{"compound": "the gas-phase reaction ZnH(OtBu) → Zn(OtBu) + H", "method": "PBE0-D3(BJ)", "Zn-H distance to the leaving ligand in the reactant [Å]": 1.497, "total Wiberg-Mayer bond order to the leaving ligand": 0.67, "relaxed force constant of the bond that breaks [N/m]": 242, "Bader charge on the leaving ligand in the reactant [e]": -0.30, "electronic dissociation energy to unrelaxed fragments [kJ/mol]": 341}